Computed values

- otherwise hydrogen-terminated Si(001)-2×1 surface, reaction F* + H* → HF(g) (recombinative desorption) at facing atoms of two dimer rows (Ge-F and Ge-H), simulation box cross-sectional area: 2.36 nm2: r2SCAN+rVV10 (remark: a state with two lone dangling bonds may have a lower, spin-polarized form) post-step minus pre-step surface dipole moment per cell (outward positive, any released gas excluded) 0.20 e Å